Computed values

transition-state theory on r2SCAN+rVV10 predicts that the reaction TaCl5 → TaCl4* + Cl* at a full inhibitor layer of aniline (bound by aniline → C6H6N* + ½ H2; 5.4 per nm²) on bare Cu(111) (1.48 nm² cell, gas at 10 Pa) (remark: not checked against measurements; a surface atom is drawn up, over an unknown barrier; from a constrained structure, not a true saddle; its electronic state is in doubt; with estimated vibrations) has an activation energy for reaction out of the adsorbed state from the Arrhenius equation at 400 °C of 2.58 eV, a lg(A/s⁻¹) for the forward reaction of the adsorbed reactant, T = 400 °C of 12.8, a log10 of the first-order rate constant for reaction of the adsorbed species, in s⁻¹, at 400 °C of -6.6 and a log10 of the reactive sticking probability at 400 °C of -21.4.

HSE06 on r2SCAN geometries predicts that an In atom (bonded to 6 O; 3.97 Å from the defect) at an O vacancy holding one H (charge +1; as H on metal; the missing O was bonded to 3 In; nearest metals In at 1.9 Å, In at 2.0 Å, In at 2.9 Å, In at 3.6 Å and In at 3.7 Å) in amorphous In2O3 (remark: such values missed their lab check, which had only other elements; a learned potential made the glass) has a ¹¹⁵In nuclear quadrupole coupling constant (C_Q) of -78 MHz.

r2SCAN+rVV10 gives the reaction Si2H6(g) → SiH3* + SiH3* (dissociative adsorption; the two halves go to facing atoms of two dimer rows) at whichever two nearby dimer atoms give the lowest path (bare Si and bare Si) on clean Si(001)-2×1, strained by −1.5% in its plane (2.29 nm² cell) (remark: a state with two lone dangling bonds may have a lower, spin-polarized form) a zero-point energy correction to the reaction energy from the separated reactants to the product of 0.06 eV.

r²SCAN predicts that an O atom (bonded to 2 Ga; to 1 In and 2 Ga without the defect; 2.71 Å from the defect) at an O vacancy holding one H (charge -1; as H on metal; the missing O was bonded to 1 In, 1 Ga and 2 Zn; nearest metals Zn at 2.0 Å, Ga at 2.0 Å, In at 2.1 Å, Zn at 2.3 Å and Zn at 3.4 Å) in a-In–Ga–Zn–O with cation ratio In:Ga:Zn = 1:1:2 (remark: not checked against measurements; a learned potential made the glass; it may ionize in a larger cell; metals trap two of the electrons, and in HSE06 such forms are almost never as stable as charge +1; without the cell's charged background, about 0.2 eV higher per unit of positive charge; with the core hole its sign may differ) has an initial-state O 1s binding energy relative to the average for oxygen in the defect-free film of 0.09 eV and an O 1s binding energy shift in the initial-state approximation, relative to the same atom without the defect of -0.26 eV.

scalar-relativistic r2SCAN gives an isolated pair of neutral Sc and Pt atoms (lowest electronic state found, spin-unrestricted) an excess of α over β electrons at an interatomic distance of 1.3 Å of 1, an excess of α over β electrons at an interatomic distance of 1.4 Å of 1, an excess of α over β electrons at an interatomic distance of 1.5 Å of 1, an excess of α over β electrons at an interatomic distance of 1.6 Å of 1, an excess of α over β electrons at an interatomic distance of 1.8 Å of 1 and an excess of α over β electrons at an interatomic distance of 2 Å of 1.

CCSD(T)//ωB97X-D3(BJ) gives the gas-phase dissociative electron attachment e⁻ + MoOS → MoS + O⁻ (remark: not checked against measurements; some of this molecule's thresholds have a large triples correction) a thermochemical threshold at 0 K of 5.02 eV.

ωB97M-V//ωB97X-D3(BJ) predicts that the gas-phase dissociative electron attachment e⁻ + triazole → C2H2N3⁻ (SMILES C1=NC=N[N]1) + H (parent molecule: 1,2,4-triazole) (remark: not checked against measurements) has a thermochemical threshold at 0 K of 1.31 eV.

r2SCAN+rVV10 predicts that Hf0.5Zr0.5O2 in the tetragonal P42/nmc structure with Sr replacing 3.12% of the cations, charge-balanced by vacancies on 1.56% of the O sites (in-plane lattice fixed to the polar phase's (111) plane at +2% biaxial strain, most stable orientation of this phase, one Zr16Hf15SrO63 special quasirandom structure) (remark: the tetragonal cell is distorted, and is tetragonal only on average) has an effective coordination of O atoms of 3.3 and a mean O bond length of 2.143 Å.

binary-encounter-Bethe (BEB) theory on Hartree-Fock orbitals with an ωB97M-V threshold gives gaseous SiBr(OMe) (name: bromo(methoxo)silicon) (remark: not checked against measurements) a total cross section for ionization by electron impact at 10 eV of 0.0953 Å², a total cross section for ionization by electron impact at 12 eV of 0.663 Å², a total cross section for ionization by electron impact at 15 eV of 2.14 Å², a total cross section for ionization by electron impact at 20 eV of 4.68 Å², a total cross section for ionization by electron impact at 30 eV of 8.14 Å² and a total cross section for ionization by electron impact at 50 eV of 10.8 Å².

ωB97X-D3(BJ) predicts that gaseous WFCl4⁺ (singlet, cation of: tetrachlorofluorotungsten) has a max. bond angle Cl-W-F of 180 deg.

HSE06 on r2SCAN geometries gives an O atom (neighbours Ga at 1.91 Å (which has 3 O), Zn at 1.95 Å (4 O), Ga at 1.96 Å (5 O), Zn at 2.04 Å (4 O); 2.73 Å from the defect) at an O vacancy (charge +1; the missing O was bonded to 1 In, 1 Ga and 1 Zn; nearest metals Ga at 2.0 Å, Zn at 2.2 Å, In at 2.3 Å, In at 2.9 Å and Zn at 3.2 Å) in a-In–Ga–Zn–O with cation ratio In:Ga:Zn = 2:1:3 (remark: a learned potential made the glass; this form is never the stable one in HSE06) a s-channel spin population in the atom's projector augmented-wave sphere of 0.005 electrons and a p-orbital spin population in the atom's PAW sphere of 0.039 electrons.

HSE06 ΔSCF on r2SCAN+rVV10 geometries predicts that a surface Ga atom (bonded to 4 O, and to F of the adsorbate; 2.2 Å below the adsorbate-free surface's top heavy atom) beside intact adsorbed SiF4 on clean surface of InGaZnO4 in the amorphous phase (surface coverage 0.86 nm⁻²) (remark: its lab check passed, but had no case like this; one small patch, and a learned potential made the glass; its calibration, in a metal, may not carry over) has a Ga 2p3/2 binding energy (referenced to the vacuum level of the adsorbate-free surface, calibrated to one measured line) of 1124.00 eV.

r²SCAN predicts that wurtzite AlN with 12.5% B and 12.5% Y on the cation sublattice (relaxed lattice parameters and positions (zero stress), one Al36B6Y6N48 SQS, no configurational averaging) (remark: the same calculation in r2SCAN+rVV10 missed its lab check) has a piezoelectric coupling coefficient kt^2 of 8.6 %.

HSE06 on r2SCAN geometries gives an In atom (bonded to 6 O at 2.09 to 2.28 Å) in In-Ga-O in the amorphous phase (In:Ga at. ratio 1:1) (quenched, defect-free, sample ID 4) (remark: such values missed their lab check, which had only other elements; a learned potential made the glass) a ¹¹⁵In nuclear quadrupole coupling constant (C_Q) of 239 MHz.

HISS gives V_O near the a-Al2O3/a-SiO2 interface (site in the amorphous SiO2 film, 0.1 Å off interface 2, bonds to 1 aluminum and 1 silicon) (remark: one site in one model; a metastable level in HSE06; includes a wider rearrangement of the stack; not converged with the cell's size; the same calculation in HSE06 missed its lab check) a +1/0 CTL referenced to the VBM of amorphous Al2O3 of 2.21 eV.

r2SCAN+rVV10 predicts that Ce-alloyed polar Pca2₁ Hf0.5Zr0.5O2 with Ce on 9.38% of cation sites (relaxed lattice parameters and positions (zero stress), one Zr15Hf14Ce3O64 SQS, no configurational averaging) has a mean static dielectric constant at fixed strain of 24.9, a κ along the long axis a (static, fixed strain) of 21.5, a b-axis static k value at fixed strain of 26.4 and a static dielectric constant along the polar c axis at fixed strain of 26.9.

r2SCAN+rVV10//rev-vdW-DF2 predicts that SiH2Cl(ads) on W(110) (remark: the same calculation in rev-vdW-DF2 missed its lab check; some starts fell apart, so it may be short-lived) has an E_form (ref. SiH4(g), HCl(g), H2(g)) of -3.55 eV.

optB88-vdW//rev-vdW-DF2 gives cleavage of hydrogen from surface-bound CH2NH, with CH2N and H both staying adsorbed, on θ-CuAl2(001) terminated by aluminum (remark: the same calculation in rev-vdW-DF2 missed its lab check) an Ea from the adsorbed reactant of 1.36 eV and an apparent activation energy relative to the gas-phase reactant of -1.23 eV.

r2SCAN-D4//ωB97X-D3(BJ) gives the gas-phase dissociative ionization e⁻ + Cu(CNMe) → Cu⁺ + CNMe + 2 e⁻ (CNMe: methyl isocyanide) (remark: not checked against measurements) a thermochemical threshold at 0 K of 9.41 eV.

RPA@PBEsol//r2SCAN+rVV10 gives EtOH adsorbed on Ru(0001), with a full layer of H in fcc hollows (coverage 0.99 per nm², intact) (remark: not checked against measurements) an Ead (negative values indicate attraction to the surface) of -0.20 eV.

r2SCAN ΔSCF on r2SCAN+rVV10 geometries gives a surface Ga atom (bonded to 3 N, and to O of the adsorbate; level with the adsorbate-free surface's top heavy atom; Ga-N 1.85 to 1.96 Å, Ga-adsorbate O 1.90 Å) beside reacted acetylacetone (enol) (split into C5H7O2 (on Ga) and H (on N)) on pristine GaN(10-10) (surface coverage 1.01 nm⁻²) (remark: its lab check passed, but had no case like this; its calibration, in a metal, may not carry over; other products may be lower) a Ga 2p3/2 binding energy (referenced to the vacuum level of the adsorbate-free surface, calibrated to one measured line) of 1121.72 eV.

RPBE ΔSCF on r2SCAN+rVV10 geometries gives a C atom (bonded to 3 C and Ru; C-C 1.42 to 1.50 Å, C-Ru 2.23 Å) of gaseous (2,4-dimethylpentadienyl)(ethylcyclopentadienyl)ruthenium (Ru(EtCp)(dmpd)) (molecule in isolation) (remark: its lab check passed, but lacked some of these elements) a C 1s binding energy (referenced to the vacuum level, calibrated to one measured line) of 290.06 eV and an EB(C 1s) − EB(C 1s of C bonded to 4 H in gas-phase CH4) of -0.78 eV.

r2SCAN on r2SCAN+rVV10 geometries gives the reaction Al-O + H2S → Al-SH + H-O of one molecule with one Al-O bond in amorphous Al2O3 (lowest found in a search over such bonds) (remark: barely checked against measurements; a learned potential made the glass; probably about 0.2 eV too low, to judge by coupled cluster on molecules; the search is unsure in glasses with a metal; the molecule may have easier ways to react; the attacked bond doesn't fully break; a higher saddle may lie on the way) a transition state energy ETS (referenced to the free gas and pristine glass) of 1.21 eV.

HISS gives Ir on Hf's site in monoclinic HfO2 (P21/c) (net spin 0 μB at charge -5 and 1 μB at charge -6, in a metastable form at charge -5) (remark: the same atoms are lower as another defect; an unsure charge correction; from an extrapolated curve; such barriers missed their lab check, and real ones can be far lower) a ΔEb for e⁻ capture (Marcus), initial charge state -5 of 0.27 eV.

r2SCAN+rVV10 predicts that the reaction Si-N + H2 → Si-H + H-N of one molecule with one Si-N bond in amorphous SiBCN with 8 at.% H (Si28B24N54C8H10 model) (cleavage of one 1.86 Å bond selected for a low-lying TS, attacked Si coordinated to 3 N and 1 C, departing N to 3 Si at 107° and 119° relative to the cleaved bond) (remark: barely checked against measurements; the glass is a bond-switching model; this glass's gap and easiest reactions may be those of defects; probably about 0.2 eV too low, to judge by coupled cluster on molecules) has a transition state energy ETS (referenced to the free gas and pristine glass) of 0.97 eV and a reaction barrier measured from the molecule's most stable state beside the bond of 0.97 eV.

transition-state theory on r2SCAN+rVV10 (no better than guessing on published processes) predicts that the initial uptake of tris(dimethylamino)silane after the inhibitor (dimethylamino)trimethylsilane (100 Pa; a full layer wherever it stays) on pristine W(110) compared with an amorphous Si3N4 surface carrying 4.3 NH2 and 4.3 NH groups per nm² (10 Pa precursor partial pressure) (remark: this method missed its lab check on sticking probabilities; first steps on ideal surfaces, not a film's selectivity; one patch of a glass that a learned potential made; the limits are for a further step that takes 1 s or no time; the reference surface relaxed to a lower form; the slab has a lower form; this approach missed its lab check on selectivity; uptake on W(110) may be too high) has a log10 uptake-rate ratio, W(110) over Si3N4, at 150 °C (lower bound) of -15.2, a log10 uptake-rate ratio, W(110) over Si3N4, at 250 °C (lower bound) of -15.1, a log10 uptake-rate ratio, W(110) over Si3N4, at 350 °C (lower bound) of -15.0, an upper limit of the log10 uptake-rate ratio W(110)/Si3N4 at 150 °C of -3.9, an upper limit of the log10 uptake-rate ratio W(110)/Si3N4 at 250 °C of -3.4 and an upper limit of the log10 uptake-rate ratio W(110)/Si3N4 at 350 °C of -3.1.

scalar-relativistic r2SCAN predicts that an isolated pair of neutral Na and Mg atoms (lowest electronic state found, spin-unrestricted) has an excess of α over β electrons at an interatomic distance of 0.8 Å of 1, an excess of α over β electrons at an interatomic distance of 0.9 Å of 1, an excess of α over β electrons at an interatomic distance of 1 Å of 1, an excess of α over β electrons at an interatomic distance of 1.1 Å of 1, an excess of α over β electrons at an interatomic distance of 1.2 Å of 1 and an excess of α over β electrons at an interatomic distance of 1.3 Å of 1.

LC-ωPBE-D3(BJ)/SMD//B3LYP-D4 gives the aqueous reaction Si(NH2)2(OH)-NHSiH3 + HF + H3O⁺ (Si–N cleavage, silicon nitride cluster model) (3 additional explicit water molecules, 1 M preassociated etchant, associative pathway) (remark: this method missed its lab check) a Gibbs energy change ΔG for forming the prereaction complex from the separated reactants at 25 °C of -25.7 kJ mol⁻¹, a G_rel of the Si–F bond-forming, H-transfer transition state TS1 (25 °C, zero at separated reactants) of -11.7 kJ mol⁻¹, a Gibbs free energy at 25 °C of adduct intermediate Int1 referenced to the infinitely separated reactants of -50.4 kJ mol⁻¹, a G_rel of intermediate 2 (adduct, 25 °C, reference: reactants at infinite separation) of -109.4 kJ mol⁻¹, a Gibbs free energy of TS3 (Si-O bond formation) relative to the separated reactants at 25 °C of -79.2 kJ mol⁻¹ and a free energy of adduct intermediate IM3 with respect to the isolated reactants at 25 °C of -98.9 kJ mol⁻¹.

ωB97M-V/SMD//B3LYP-D4 with 12 explicit outer waters predicts that the formation of [Ga(C2H3N)(H2O)5]³⁺ from [Ga(H2O)6]³⁺ and C2H3N in water with loss of H2O (ligand, in any protonation state: acetonitrile) (remark: this method missed its lab check; the method's mean absolute error on like measurements is 1.8 log units; a structure keeps a stray imaginary mode) has a log stability constant (log₁₀ K) at 25 °C of -2.4 and a standard Gibbs energy of reaction (ΔrG°) at 25 °C of 13.7 kJ mol⁻¹.

harmonic transition-state theory on r2SCAN+rVV10//rev-vdW-DF2 gives Ti(CH3)Cl3_ad → Ti(CH3)Cl2_ad + Cl_ad on TiSi2(021) (C49 phase, Si termination, axes b > c > a) (remark: the same calculation in rev-vdW-DF2 missed its lab check on barriers; DFT didn't follow the whole path) a log10(kf/s⁻¹) at 200 °C of 10.8, a log10(kf/s⁻¹) at 300 °C of 11.0, a log10(kf/s⁻¹) at 400 °C of 11.2 and a log10 of the reaction probability per incident gas molecule at 300 °C of -1.5.

r2SCAN+rVV10 predicts that a freestanding (011)-oriented ZrO2 thin film 8 cation layers thick, cut from the ferroelectric orthorhombic Pca2_1 phase (1 O²⁻ relocated to the positive face from the negative face for every 76 Å², 1 by 2 surface cell, polar direction parallel to c) (remark: not checked against measurements) has a surface energy σ (mean of both faces) of 1.8 J/m², a total energy relative to the bulk m-phase (P21/c) of 561.0 meV per cation, a ΔE_bulk of the parent phase relative to the m-phase (P21/c) of 34.8 meV per cation and a vacuum-level shift on going from the negatively to the positively polarised face of -0.23 eV.

PBEsol ΔSCF on r2SCAN+rVV10 geometries predicts that an N atom (in C6H21HfN3O4Ta; bonded to 2 C and Hf; one of 3 alike) of the adsorbed product of the step Ta-O-H* + Hf(NMe2)4 → Ta-O-Hf(NMe2)3* + HNMe2 (earlier: TaCl5 binds at O-H and loses Cl as HCl, then H2O replaces the grafted group's Cl with OH, releasing HCl (four times)) on (101) surface of α-cristobalite SiO2 with a single-silanol density of 4.9 nm⁻² (surface coverage 0.61 nm⁻²) (remark: its lab check passed, but had no case like this; the product may have lower forms) has a N 1s binding energy (referenced to the vacuum level of the adsorbate-free surface, calibrated to one measured line) of 403.25 eV.